DFT results

According to DFT-LDA, Ag3AuTe2 [R32] (remark: doubtful: it includes the strain energy of another functional's geometry) has an E_f of 0.13 eV per atom.

At the GGA-PBEsol level, ordered Ga₀.₈Al₀.₂Sb [#44] shows a modulus of rigidity (Hill average) of 30.87 GPa, a Hill Young's modulus EH of 77.37 GPa, a polycrystalline Poisson's ratio ν (Hill average) of 0.253, an empirical Vickers hardness estimate of 4.662 GPa and a longitudinal sound speed in the polycrystalline material of 4.198 km s⁻¹.

At the GGA-PBEsol level, TiNbMn2 [P4/mmm] shows a longitudinal sound speed in the polycrystalline material of 6.483 km s⁻¹, a transverse acoustic velocity vT in polycrystalline form of 3.309 km s⁻¹ and an elastic Debye temperature θD of 465.9 K.

According to GGA-PBEsol, CsNaZn₂P₂ [#164] has a C13 of 13.81 GPa, a C33 of 47.60 GPa, a C44 of 18.23 GPa, a polycrystalline Poisson's ratio ν (Hill average) of 0.223, a longitudinal sound speed in the polycrystalline material of 4.384 km s⁻¹ and a transverse acoustic velocity vT in polycrystalline form of 2.618 km s⁻¹.